DFT results

vanadium silver gallium carbide V4AgGaC2 (space group P-6m2, hexagonal), (11-20) slab, 5.8 Å film by HSE12 (remark: doubtful) → calculated bandgap 0.26 eV